DFT results

formula  space group  case  theory  remark  result
tetragonal iron disilicide  I4/mcm, No. 140  -  OFR2  not the ground state  N(E) within ~0.2 eV of E$_F$ 0.362 states/eV per atom; spin polarisation near the Fermi level -19.95 %; max. atomic spin moment m$_s$ 1.094 Bohr magnetons
ZrHf3C4  Cmmm  on the lattice of ZrTa3C4  PBEsol  -  N(E) within ~0.2 eV of E$_F$ 0.137 states/eV per atom
tetragonal LuCo$_2$BGe  I4mm, No. 107  -  r²SCAN  -  N(E) within ~0.2 eV of E$_F$ 0.392 states/eV per atom; direction-averaged ω$_p$ 4.814 eV; Drude ħω_p (ab-plane component) 3.962 eV; c-axis unscreened plasma energy 6.176 eV; orientationally averaged ρλ figure of merit 11.72 10⁻¹⁶ Ω m²; basal-plane resistivity scaling figure of merit (ρ$_{0λ}$) 17.10 10⁻¹⁶ Ω m²
tetragonal MgRh$_2$AgB  P4/mmm, No. 123  -  TM  -  N(E) within ~0.2 eV of E$_F$ 0.170 states/eV per atom